{"formula": "C15H16ClN3O4", "sg": "P-1", "xc": "HSE06", "theoretical bandgap energy [eV]": 3.58}
{"formula": "As6Sc5Ti", "sg": "C2/m", "xc": "r2SCAN", "PDOS(EF) of scandium 3d orbitals per eV per atom of Sc": 0.25, "PDOS(EF) of titanium 3d orbitals per eV per atom of Ti": 1.05, "PDOS(EF) of arsenic 4s orbitals per eV per atom of As": 0.002, "PDOS(EF) of arsenic 4p orbitals per eV per atom of As": 0.077}